Simulation summary

rev-vdW-DF2 gives Ga3NAs2 [P3m1] (at 1.5 GPa) an average DOS within approximately ±0.2 eV of the Fermi level of 0.097 states/eV per atom.

HSE06 gives IrPdCuAl [F-43m] (+1% [110] uniaxial strain, lateral dimensions fixed) an average DOS within approximately ±0.2 eV of the Fermi level of 0.273 states/eV per atom, a mean Fermi velocity ⟨vF⟩ of 7.350 10⁵ m/s, a strain energy Es of 1.397 meV atom⁻¹ and a stress along the uniaxial loading direction (positive for tension) of 3.264 GPa.

HSE06 gives Au3Sb [I4/mmm] an average DOS within approximately ±0.2 eV of the Fermi level of 0.314 states/eV per atom and a mean Fermi velocity ⟨vF⟩ of 9.914 10⁵ m/s.

PBEsol predicts that Ti3MoIr2 [Cmmm] (ε_biax = +1% in the (001) plane) has an average DOS within approximately ±0.2 eV of the Fermi level of 0.402 states/eV per atom, a strain energy Es of 3.062 meV atom⁻¹ and a half-trace of the in-plane stress tensor (compression negative) of 3.569 GPa.